Task: estimate the rVV10 result for SnGeSe4 (C2/m) (+1.5% biaxial strain in the (100) plane, other dimensions held).
Answer: minimum optical phonon frequency ω$_{min}$ at the Γ point (imaginary modes negative) 54.93 1/cm

Q: What does PBEsol+DMFT give for NbZr3C2N2 (Cmmm) (on the lattice of HfZr3C2N2)?
A: The largest local d moment surviving at long times in the paramagnet is 0.066 μ_B, the largest instantaneous d-shell magnetic moment is 1.647 μ_B and the m*/m$_{band}$ is 1.037.

Task: estimate the DFT (r2SCAN) result for TaNiAl (Imma) (on the lattice of TaAgAl).
Answer: average nearest-neighbor distance 2.710 Å and average of the 6 shortest interatomic distances from the Ni site 2.581 Å

Q: What does PBEsol+U give for Cu3N (Pm-3m) (+2.25% biaxial strain in the (001) plane, other dimensions held)?
A: The minimum optical phonon frequency ω$_{min}$ at the Γ point (imaginary modes negative) is 91.28 1/cm.

Task: estimate the DFT (r2SCAN) result for NbMoPd (P4/nmm) (+2% biaxial strain in the (001) plane).
Answer: volume 17 Å³ per atom

Task: estimate the PBEsol+U result for ZnCd$_3$Te$_4$ (P3m1).
Answer: conduction-band effective mass 0.06 m_0

Task: estimate the hybrid DFT (HSE06) result for LiHfIrSi (F$\bar{4}$3m).
Answer: calculated smallest direct gap 3.091 eV

Q: What does hybrid DFT (HSE06) give for SnWS$_4$ (Cm) (remark: doubtful: it includes the strain energy of another functional's geometry)?
A: The formation energy is -0.3 eV per atom.

Task: estimate the rVV10 result for tetradymite-type Hf$_2$PTe$_2$.
Answer: bulk modulus 45 GPa

Q: What does r2SCAN+rVV10 give for NaZnCdGaO$_4$ (I$\bar{4}$) (remark: doubtful: it relaxed to a cell whose proportions differ from the given one's by over 8%)?
A: The calculated band gap E$_g$ is 1.6 eV.

Task: estimate the DFT (r2SCAN) result for Ir$_2$Ag$_5$ (C2/m).
Answer: formation energy 0.3 eV per atom

Task: estimate the PET-OMAD-S (machine-learned potential) result for MoSiC$_2$ (R3m).
Answer: elastic stiffness coefficient c$_{44}$ 66.05 GPa, ν (Hill average) 0.326, polycrystalline longitudinal sound velocity 7.813 km s⁻¹, speed of sound (shear waves, polycrystal) 3.968 km s⁻¹ and θ$_D$ from elastic constants 587.8 K